{"compound": "HfFeGe", "space_group": "#189", "method": "DFT-r2SCAN", "G [GPa]": 85, "Young's modulus of elasticity [GPa]": 213}
{"compound": "chalcopyrite ZnSiAs2", "space_group": "I-42d", "method": "DFT-HSE06", "calculated direct gap Eg^dir [eV]": 1.75, "calculated band gap including spin-orbit coupling [eV]": 1.67, "measured": "smallest direct gap = 2.13 eV (chalcopyrite, 300 K, A transition, pseudodirect material), band gap = 1.7 eV (chalcopyrite, 300 K, direct)"}
{"compound": "TaAs", "space_group": "I41md", "method": "DFT-r2SCAN", "G [GPa]": 104, "Young's modulus of elasticity [GPa]": 264}
{"compound": "K2ZrTe3", "space_group": "P21/c", "method": "DFT-HSE06", "calculated band gap Eg [eV]": 0.7}
{"compound": "Sc7Ru2Te2", "space_group": "#44", "method": "r²SCAN+rVV10", "ρ [g/cm³]": 5.36, "formation energy with respect to competing phases [meV/atom]": 23, "energy of cohesion [eV/atom]": 5.11, "D(EF) [per eV per atom]": 0.56}
{"compound": "Sr16Ni15RuO48", "space_group": "#1", "method": "r²SCAN+U", "remark": "the magnetic order is undecided", "net magnetic moment μ [μB/atom]": 0.0}
{"compound": "GaAlSb2", "space_group": "#160", "method": "DFT-r2SCAN", "r2SCAN high-frequency relative permittivity": 12.50}
{"compound": "Bi3Ge6WO18", "space_group": "#1", "method": "DFT-HSE06", "calculated direct gap Eg^dir [eV]": 2.83}